1. Mo2S2SeTe (P3m1), neutral Mo-on-Te antisite, 24-atom cell, from the pure elements: DFT-LDA (remark: doubtful: it includes the strain energy of another functional's geometry) defect formation energy 4.33 eV
2. BaSrSb6 (P4/mmm): LDA (VWN) (remark: doubtful) density of states within about 0.4 eV of the Fermi energy 0.598 states/eV per atom
3. (110) tetragonal ordered K0.5Na0.5H surface (P4/mmm, no. 123), d_slab = 7.7 Å: DFT-LDA slab thickness d between the centres of the outermost atoms 5.509 Å, shortest interatomic distance 2.295 Å
4. (101) collapsed tetragonal Ca122 surface (I4/mmm, no. 139), d_slab = 11.0 Å: PET-OMat-S (machine-learned potential) E_surf 1.05 J m⁻²
5. CoCu (R-3m): PET-OMat-S (machine-learned potential) elastic tensor component C44 57.96 GPa, polycrystalline Poisson's ratio ν (Hill average) 0.317, longitudinal acoustic velocity (polycrystalline average) 5.404 km s⁻¹, transverse acoustic velocity vT in polycrystalline form 2.795 km s⁻¹, Debye temperature from elastic constants 415.0 K
6. (100) tetragonal yttrium tetraboride surface (P4/mbm, no. 127), d_slab = 14.0 Å: r²SCAN density of states within about 0.2 eV of the Fermi energy 0.200 states/eV per atom
7. Nb (Im-3m): GGA-PBEsol (remark: doubtful) density of states within about 0.4 eV of the Fermi energy 1.308 states/eV per atom
8. monoclinic ordered PbS0.5Se0.25Te0.25 (P2/m, no. 10), neutral vacant lead site (next to 3 S, 2 Se and 1 Te), 32 atoms/cell: GGA-PBEsol calculated max. energy gap near EF 0.615 eV, calculated occupied-unoccupied gap 0.000 eV